Simulation summary

At the r2SCAN-D4//ωB97X-D3(BJ) level, the gas-phase ion-pair formation e⁻ + GeCl2(OH2) → GeCl2⁻ + H2O⁺ + e⁻ (remark: not checked against measurements) shows a thermochemical onset at 0 K of 11.41 eV.